Simulation summary

MgO [Fm-3m], Fe on Mg's site, charge +1, 5 unpaired electrons, no free-carrier scattering, 1e20 defects/cm³, 300 K, relaxation-time approximation / r2SCAN + T-matrix and Boltzmann transport (remark: this method missed its lab check on dopants that give free carriers; the defect's scattering is probably a little low; leaves out scattering by the defect's spin or reorientation) / phonon frequency (below which 50% of the heat is carried): 6.2 THz / phonon mean free path (below which 50% of the heat is carried): 31 nm
gallium arsenide (GaAs), point defect Ni_Ga, defect density 1e20 cm-3, -1 charge state, 2 unpaired spins, 300 K, BTE-RTA, electron-phonon scattering not included / r2SCAN + T-matrix and Boltzmann transport (remark: this method missed its lab check on dopants that give free carriers; the defect's scattering is probably a little low; leaves out scattering by the defect's spin or reorientation) / phonon frequency (below which 50% of the heat is carried): 2.3 THz / phonon mean free path (below which 50% of the heat is carried): 82 nm
gallium nitride (GaN), point defect P_Ga, q = +2, defect density 1×10²⁰ cm⁻³, RTA at 300 K, without phonon-carrier scattering / r2SCAN + T-matrix and Boltzmann transport (remark: this method missed its lab check on dopants that give free carriers; the defect's scattering is probably a little low) / phonon frequency (below which 50% of the heat is carried): 2.2 THz / phonon mean free path (below which 50% of the heat is carried): 860 nm
boron nitride (BN) [F-43m], point defect Si_N, q = -1, defect density 1×10²⁰ cm⁻³, RTA at 300 K, without phonon-carrier scattering / r2SCAN + T-matrix and Boltzmann transport (remark: this method missed its lab check on dopants that give free carriers; the defect's scattering is probably a little low) / phonon frequency (below which 50% of the heat is carried): 7.3 THz / phonon mean free path (below which 50% of the heat is carried): 420 nm
cubic indium oxide, point defect Ga_In, S6 In site, q = 0, 1×10²⁰ defects/cm³, at 300 K within the relaxation time approximation / HSE06 (partly with r2SCAN force constants) + T-matrix and Boltzmann transport (remark: the same calculation in r2SCAN missed its lab check) / phonon frequency (below which 50% of the heat is carried): 1.6 THz / phonon mean free path (below which 50% of the heat is carried): 120 nm
zincblende GeSi [F-43m], point defect In_Ge, modeled as ordered, q = -1 defects at 1E20/cm³, 300 K, single-mode relaxation-time approximation, no phonon scattering by electrons or holes / PBEsol (partly with r2SCAN force constants) + T-matrix and Boltzmann transport (remark: the same calculation in r2SCAN missed its lab check on dopants that give free carriers; the real, disordered material conducts heat much less well) / phonon frequency (below which 50% of the heat is carried): 1.4 THz / phonon mean free path (below which 50% of the heat is carried): 890 nm
cubic diamond (carbon), point defect Rh_C, q = +1, defect density 1×10²⁰ cm⁻³, RTA at 300 K, without phonon-carrier scattering / HSE06 (partly with r2SCAN force constants) + T-matrix and Boltzmann transport (remark: the same calculation in r2SCAN missed its lab check on dopants that give free carriers; from a small supercell, whose images affect the defect strongly) / phonon frequency (below which 50% of the heat is carried): 12 THz / phonon mean free path (below which 50% of the heat is carried): 180 nm
zincblende boron phosphide, point defect O_P, q = +1, defect density 1×10²⁰ cm⁻³, RTA at 300 K, without phonon-carrier scattering / HSE06 (partly with r2SCAN force constants) + T-matrix and Boltzmann transport (remark: the same calculation in r2SCAN missed its lab check on dopants that give free carriers) / phonon frequency (below which 50% of the heat is carried): 3.6 THz / phonon mean free path (below which 50% of the heat is carried): 740 nm
3C-silicon carbide [F-43m], point defect Co_Si, q = +1, defect density 1×10²⁰ cm⁻³, RTA at 300 K, without phonon-carrier scattering / PBEsol (partly with r2SCAN force constants) + T-matrix and Boltzmann transport (remark: the same calculation in r2SCAN missed its lab check on dopants that give free carriers; the defect's scattering is probably a little low; may not be converged in the phonon mesh; from a small supercell, whose images affect the defect strongly) / phonon frequency (below which 50% of the heat is carried): 3.2 THz / phonon mean free path (below which 50% of the heat is carried): 980 nm
aluminum arsenide (AlAs), point defect Li_Al, q = -2, defect density 1×10²⁰ cm⁻³, RTA at 300 K, without phonon-carrier scattering / HSE06 (partly with r2SCAN force constants) + T-matrix and Boltzmann transport (remark: the same calculation in r2SCAN missed its lab check on dopants that give free carriers; the defect's scattering is probably a little low; the change in the bonds probably reaches beyond the atoms calculated) / phonon frequency (below which 50% of the heat is carried): 1.6 THz / phonon mean free path (below which 50% of the heat is carried): 420 nm
germanium (Ge), point defect Cu_i, q = +1, defect density 1×10²⁰ cm⁻³, RTA at 300 K, without phonon-carrier scattering / r2SCAN + T-matrix and Boltzmann transport (remark: this method missed its lab check on dopants that give free carriers; rough, as an atom is too loosely held to be harmonic) / phonon frequency (below which 50% of the heat is carried): 1.3 THz / phonon mean free path (below which 50% of the heat is carried): 420 nm
indium gallium zinc oxide (ZnInGaO4) [R3m], point defect Al_In, single-mode relaxation time approximation, ordered lattice, neutral defects, n_def = 1e20 cm⁻³, T = 300 K / r2SCAN + T-matrix and Boltzmann transport (remark: this method missed its lab check; the real, disordered material conducts heat much less well) / phonon frequency (below which 50% of the heat is carried): 1.7 THz / phonon mean free path (below which 50% of the heat is carried): 210 nm